First-principles data

Task: estimate the DFT (r2SCAN) result for W substituting for Al at the coincidence interface of NiAl(110) with Ru(0001) (substituting on the most open Al site, one solute atom per 0.93 nm², matched at 8:15 surface cells, rotated by 30°, Ru strained by -0.2% and -2.2%) (remark: not checked against measurements; an idealized interface, with no sites tried inside the Ru).
Answer: segregation energy from substitutional solution in the NiAl bulk (negative when the solute is bound) -0.70 eV

Task: estimate the DFT (r2SCAN) result for an interstitial iron atom (Fe_i) in Ta4N3 (tantalum nitride) in I4/mmm, tetragonal (vacancy-ordered rock-salt structure) (remark: not checked against measurements; the ideal crystal is unstable in this method).
Answer: E_sol(Fe) vs. bulk Fe 4.14 eV

Task: estimate the HSE06 on r2SCAN geometries result for a Zn atom (bonded to 4 O; 2.81 Å from the defect) at interstitial H (charge -1; as H on metal; nearest metals Zn at 1.6 Å, In at 2.0 Å, Zn at 2.7 Å, Zn at 2.8 Å and Zn at 3.1 Å) in amorphous In-Ga-Zn-O (In:Ga:Zn = 4:2:3) (remark: such values missed their lab check; a learned potential made the glass; usually not the lowest form at this charge; includes a lasting rearrangement of the glass).
Answer: ⁶⁷Zn quadrupole coupling C_Q (eQV_zz/h) 34.1 MHz

Q: What does DFT (r2SCAN) give for an O atom (bonded to 3 Ga; 3.78 Å from the defect) at interstitial H (charge +1; as a hydroxyl; nearest metals Ga at 2.4 Å, Ga at 2.5 Å, Ga at 2.6 Å, Ga at 3.0 Å and Ga at 3.4 Å) in non-crystalline In-Ga oxide of metal composition In:Ga = 1:5 (remark: such values missed their lab check; a learned potential made the glass)?
A: The C_Q(¹⁷O) is 4.85 MHz and the quadrupolar asymmetry is 0.20.